Computed values

We ran r2SCAN on AlPt2Mg3La2 (Cm, #8) and found that its resistivity times mean free path along worst axis is 33.9 ×10⁻¹⁶ Ω m².

We ran r2SCAN on BaCoAl6 (P4/mmm) and found that its electrons per atom (filled shells, Ba 5p) is 5.9, its band centre from the Fermi level (filled shells, Ba 5p) is -13.11 eV, its electrons per atom (filled shells, Co 3d) is 8.1, its band centre from the Fermi level (filled shells, Co 3d) is -1.21 eV, its electrons per atom (filled shells, Al 3p) is 2.3 and its band centre from the Fermi level (filled shells, Al 3p) is -2.88 eV.

When ordered LaTe0.8S0.2 (I4/mmm, #139) is calculated with r2SCAN+rVV10, the mean interband ε2 from 800 to 2500 nm is 14.

When RhTeCl (C2/m, #12) is calculated with r2SCAN+rVV10, the elastic constant (C44) is 32.6 GPa, the elastic constant (C55) is 23.9 GPa, the elastic constant (C66) is 10.6 GPa, the elastic constant (C15) is -16.3 GPa, the elastic constant (C25) is -0.9 GPa and the elastic constant (C35) is -21.9 GPa.